Computed values

Calculations on LiAgF2 (P4/mmm, no. 123) with DFT (PBEsol) yield a mixing energy relative to LiF and AgF in the Fm-3m structure of 183.9 meV per atom.